r2SCAN meta-GGA run on F on O's site in amorphous Ga-Zn oxide (Ga:Zn = 1:2), at an O site originally bonded to Zn at 1.95 Å, Zn at 1.97 Å, Zn at 2.00 Å, Zn at 2.02 Å (remark: a learned potential made the glass; not checked against measurements; one site in one model; includes a lasting rearrangement of the glass) finished: Fermi level, counted upwards from the conduction band minimum, at which the ion takes two electrons and parts into a neutral O vacancy and a distant ion (charge +1) = 1.03 eV
HSE06 hybrid DFT run on sinoite (N2OSi2), Cr_{Si} center, charge -2, spin 2, about C1 symmetry, nucleus: Si with 1 O at 1.65 Å and 3 N at 1.65 to 1.76 Å, 3.22 Å from the atom with the most spin finished: local spin population from Voronoi analysis = 0.010 electrons, N_s↑ − N_s↓ in the atom's PAW sphere = 0.003 electrons, N_p↑ − N_p↓ in the atom's PAW sphere = 0.004 electrons, N_d↑ − N_d↓ in the atom's PAW sphere = 0.002 electrons
r2SCAN meta-GGA run on 4H-SiC (space group P63mc), Cl on C's site next to N on C's site, in its lowest form at each charge (remark: not checked against measurements) finished: ε(1+/0) − E_v = 2.12 eV, pressure coefficient of ε(+1/0) − E_V = 6 meV/GPa, pressure coefficient of E_C − ε(+1/0) = -4 meV/GPa
RPBE on rescaled r²SCAN geometries run on one additional Ar atom incorporated in an amorphous TaN matrix, in one cell, at the most stable site, with nearby atoms N 2.54, Ta 2.62, N 2.71, Ta 2.77, N 2.79, N 2.80, Ta 2.85, N 2.91, Ta 3.34 Å away, without zero-point energy (remark: not checked against measurements; a most stable site has a host atom moved to another place, and a lower one may have been missed; a learned potential made the glass) finished: E_sol at the most favorable site per atom, from gaseous Ar = 3.90 eV
RPBE on r²SCAN geometries run on Mo3Si (space group Pm-3n), Pt_{Mo} center (remark: not checked against measurements) finished: Pt impurity formation energy, referenced to bulk Pt and bulk Mo = 1.19 eV
RPBE//rev-vdW-DF2 run on iPr-amd ligand loss from adsorbed Al(iPr-amd)Cl2, giving AlCl2* + iPr-amd* on Al-terminated Ni2Al3(10-11), iPr-amd: N,N'-diisopropylacetamidinate (remark: the reactant is unbound in this method, so this means little) finished: energy barrier for the surface reaction from the adsorbed initial state = 0.43 eV
HSE06 on r²SCAN geometries run on non-crystalline In–Ga–Zn oxide with [In]:[Ga]:[Zn] = 10:1:1, In atom (bonded to 5 O at 2.06 to 2.45 Å), pristine, quenched model 6 (remark: such values missed their lab check, which had only other elements; a learned potential made the glass) finished: quadrupole coupling constant C_Q of ¹¹⁵In = 159 MHz
DD-r²SCAN run on monoclinic O2Zr (space group P21/c), N_{O} center, O site in a shell of 3 Zr, mean radius 2.09 Å, charge states +1 and 0 with net moments of 0 μB and 1 μB respectively (remark: one charge is never the lowest (negative U); a lower electronic state was found; such values missed their lab check) finished: E(q = +1, R_eq of q = 0) − E(q = +1, R_eq of q = +1) = 2.41 eV